First-principles data

AlB$_{2}$P$_{2}$As (space group I-4m2, no. 119) | GGA-PBEsol | lowest optical phonon frequency at Γ (imaginary shown as negative): 143.0 1/cm | average lattice thermal conductivity at 300 K: 115.3 W/(m·K) | κ$_{ph}$(300 K) perpendicular to the c axis: 137.3 W/(m·K) | orientation-averaged phonon thermal conductivity at 300 K for isotopically pure material: 117.4 W/(m·K)
C15 LaCo$_{2}$ | optPBE-vdW (remark: doubtful; without LO-TO splitting) | maximum zone-center phonon frequency (no LO-TO splitting): 199 1/cm